DFT (r2SCAN) gives tetragonal Sr₂AuZn₄Ga₃ in No. 115 a bulk modulus B of 62 GPa.
DFT (r2SCAN) predicts that monoclinic Mg₂VO₃(PO₄) in No. 8 has a bulk modulus B of 114 GPa.
r2SCAN+rVV10 gives orthorhombic CsHTe in No. 38 a bulk modulus B of 13 GPa.
DFT (r2SCAN) predicts that BaCaMg2In2 in P-3m1 has a bulk modulus B of 32 GPa.